Calculated properties

Ge₄S₃SnTe₂ (I4mm)
functional: LDA
remark: doubtful: it includes the strain energy of another functional's geometry
heat of formation: -0.18 eV per atom

AgNaNiO₂ (Cmc2₁)
functional: PBE+U
heat of formation: -0.89 eV per atom

MoN₂Ta (P6̄m2)
functional: MS2
remark: doubtful: it includes the strain energy of another functional's geometry
heat of formation: -0.71 eV per atom

GaO₆Pb₂V (Pmm2)
functional: RPBE
remark: doubtful: it includes the strain energy of another functional's geometry
heat of formation: -1.62 eV per atom